* Ca4H3F5 in Pm: DFT-HSE06 mixing enthalpy with respect to Pnma CaF2 and Pnma CaH2 24.75 meV atom⁻¹